Computed values

1. gaseous PdOF⁻, triplet, anion of: fluorooxopalladium: ωB97M-V//ωB97X-D3(BJ) (remark: the singlet is spin-contaminated, so the true gap is probably about twice this) ΔE_elec(singlet − triplet) 0.38 eV
2. rutile TiO2 (space group P42/mnm, No. 136), missing O atom (VO), charge +1, spin 1/2, about Cs symmetry, nucleus: Ti with 6 O at 1.91 to 1.99 Å, 3.51 Å from the atom with the most spin: DD-PBE0 on HSE06 geometries (remark: the defect's images may have set the spin's place; its structure isn't quite that of the measured centre) net spin within the atom's Voronoi cell 0.025 electrons
3. Bi_6/(2×2)-O/Ru(0001) (θ_O = 0.25 ML, O at hcp sites), no reaction with the surface: PBEsol (remark: the same calculation in r2SCAN+rVV10 missed its lab check; a larger cell may hold a lower, longer shape; the flat form isn't level) energy of the heaped or upright form less the flat-lying form -0.27 eV
4. V_O in a-In-Ga-Zn-O (In:Ga:Zn = 2:1:3), averaged across samples: HISS (remark: a learned potential made the glass; not checked against measurements; some of its traps are shallow in r2SCAN, and may ionise in a larger cell) E_CBM − ε(+2/0), each charge state in its own ground-state site -0.21 eV